A Hf-for-Pb substitution in tetragonal PbTiO3 [P4mm] was studied in r2SCAN with HSE06 band edges, where its zero phonon line (hole capture at charge +1) equals 2.79 eV, its relaxation energy (hole capture at charge +1) equals 0.75 eV, its mean phonon energy (hole capture at charge +1) equals 79 meV, its lower bound on the Huang Rhys factor (hole capture at charge +1) equals 9.4, its classical barrier to nonradiative capture (hole capture at charge +1) equals 1.40 eV and its emission width at 300 K (hole capture at charge +1) equals 0.60 eV.
An In atom (bonded to 6 O at 2.07 to 2.49 Å) in a-InGaZnO4 at a low density of 5.53 g/cm³ (quenched structure 2, no defects) was studied in LAK on r2SCAN geometries (remark: such values missed their lab check, which had only other elements; a learned potential made the glass), where its quadrupole coupling C_Q of ¹¹⁵In equals -201 MHz.
Within r2SCAN meta-GGA, S at the fcc Cu Σ27(115)[1-10] symmetric tilt grain boundary (one impurity atom per 1.00 nm²) (remark: not checked against measurements; the fracture surfaces are metastable) is found to have a free-surface segregation energy from a substitutional site in bulk Cu (negative if bound) (solute left where the cleavage finds it) of -1.97 eV.
the reaction Rh(cyclo[CCH2CH2CHCHCH2CH2CH])(acac)* → Rh(acac)* + cyclo[CCH2CH2CHCHCH2CH2CH]* on Rh(211) (acac: acetylacetonate) was studied in harmonic transition-state theory on RPBE//rev-vdW-DF2 (remark: the barrier may be far too high, as the path may not begin at the reactant's lowest pose; DFT didn't follow the whole path), where its log10 of the forward rate constant in s⁻¹ (200 °C) equals 10.8, its log10 of the forward rate constant in s⁻¹ (300 °C) equals 11.5, its log10 of the forward rate constant in s⁻¹ (400 °C) equals 12.0 and its log10 of the backward rate constant in s⁻¹ (300 °C, per site at unit coverages) equals 6.2.
Within r2SCAN on r2SCAN+rVV10 geometries, the reaction B-O + NH3 → B-NH2 + H-O of one molecule with one B-O bond in borosilicate glass (BSG) with 4 B atoms per 15 Si atoms (Si30B8O72 cell) (lowest of all such bonds tested) (remark: barely checked against measurements; the glass is a bond-switching model; probably about 0.2 eV too low, to judge by coupled cluster on molecules) is found to have a transition-state energy (relative to the free gas and the empty glass) of 0.52 eV.
The reaction O-H* + BCl3 → O-BCl2* + HCl (first ligand exchange) on Ge(100)-(2×1) with one OH and one H per dimer, all OH on the same side of the dimer row (A = 1.28 nm² per surface cell) was studied in r2SCAN+rVV10, where its H-Cl distance at the transition state (a bond that the reaction forms) equals 2.28 Å, its B-O distance at the transition state (a bond that the reaction forms) equals 1.41 Å, its O-H distance at the transition state (a bond that the reaction breaks) equals 0.99 Å, its B-Cl distance at the transition state (a bond that the reaction breaks) equals 2.96 Å and its lower bound on the transition state's imaginary frequency equals 214 cm-1.
Within binary-encounter-Bethe (BEB) theory on Hartree-Fock orbitals with an ωB97M-V threshold, gaseous CF3COMe (name: 1,1,1-trifluoroacetone) (remark: not checked against measurements) is found to have an electron-impact ionization rate coefficient (Maxwellian electrons, kT = 2 eV) of 5.4e-17 m³/s, an electron-impact ionization rate coefficient (Maxwellian electrons, kT = 3 eV) of 5.8e-16 m³/s, an electron-impact ionization rate coefficient (Maxwellian electrons, kT = 5 eV) of 5.3e-15 m³/s and an electron-impact ionization rate coefficient (Maxwellian electrons, kT = 10 eV) of 3.9e-14 m³/s.
Within rev-vdW-DF2//r2SCAN+rVV10, the reaction [C6H13S]* + Mo(CO)6 → [C6H13S]Mo(CO)5* + CO at a full inhibitor layer of hexanethiol (bound by HexSH → C6H13S* + ½ H2; 6.1 per nm²), less one molecule per cell, on clean (110) facet of W (A = 1.48 nm² per cell) (remark: not checked against measurements; a lower path may exist; from a constrained structure, not a true saddle; the reference layer relaxed to a lower form; the top may be a constrained point on the way into the layer) is found to have a transition-state energy (relative to the separated reactants) of 3.10 eV.
the surface reaction AlH(N(CH3)3)(ads) → Al(N(CH3)3)(ads) + H(ads) on Ir(111) was studied in optB88-vdW//rev-vdW-DF2 (remark: the same calculation in rev-vdW-DF2 missed its lab check; a bond is so stretched that an adsorbate may be little more than its pieces), where its activation barrier from the adsorbed reactant equals 0.16 eV.
SiC [P63mc] (4H phase, stretched in the [0001] direction, transverse and shear stresses relaxed) was studied in DFT (PBEsol), where its true tensile stress (at 1% tensile strain) equals 5.25 GPa, its true tensile stress (at 2.5% tensile strain) equals 12.7 GPa, its true tensile stress (at 5% tensile strain) equals 24.1 GPa, its true tensile stress (at 7.5% tensile strain) equals 33.6 GPa, its true tensile stress (at 10% tensile strain) equals 41.1 GPa and its true tensile stress (at 12.5% tensile strain) equals 46.1 GPa.
gaseous ZnCl(NH3) (name: amminechlorozinc) was studied in ωB97M-V//ωB97X-D3(BJ) (remark: not checked against measurements), where its adiabatic electron affinity (the anion is in loosely held pieces) equals 1.82 eV.
the gas-phase dissociation ZnEt(NH2)⁺ → ZnEt + NH2⁺ was studied in ωB97M-V//ωB97X-D3(BJ) (remark: not checked against measurements), where its dissociation energy at 0 K equals 6.08 eV.